Simulation summary

| Compound | Symmetry | System | Theory | Hydrogen–tantalum bond distance in the defect center [Å] |
|---|---|---|---|---|
| HfZrO4 | Pc | Ta on Hf's site next to interstitial H, polar orthorhombic phase, Hf and Zr in alternate (001) planes, charge 0, C1 symmetry | PBEsol at r2SCAN's lattice | 1.816 |
| baddeleyite-type hafnium oxide | - | Ta-H pair (Ta_Hf–H_i), C1-symmetric defect with net charge 0 | PBEsol at r2SCAN's lattice | 1.775 |